dimerized Ge(100) (2×1) with a monolayer of H, one on each dimer atom, surface Ge atom (bonded to 4 Ge; 1.3 Å below the surface's top heavy atom; one of 8 alike) by r²SCAN+rVV10 → lower end of the Ge–Ge bond-length range 2.44 Å, Ge-Ge bond length (max) 2.48 Å